First-principles data

We ran vdW-DF3-opt1 on InN (F-43m) (-4.5% biaxial strain in the (110) plane, other dimensions held) and found that its lowest Γ-point phonon frequency excluding acoustic modes (imaginary reported as negative) is 506.1 cm-1.
When Ta2ZrMoC4 (Pmmm, #47) is calculated with GGA-PBEsol, the lowest Γ-point phonon frequency excluding acoustic modes (imaginary reported as negative) is 108.7 cm-1.
When Ge5C (P-6m2, #187) (with the lattice vectors of Si5C) is calculated with PET-OMAD-S (machine-learned potential), the lowest Γ-point phonon frequency excluding acoustic modes (imaginary reported as negative) is 20.08 cm-1.
When Ti6N2O (P-31m, #162) is calculated with GGA-PBEsol, the lowest Γ-point phonon frequency excluding acoustic modes (imaginary reported as negative) is 188.6 cm-1.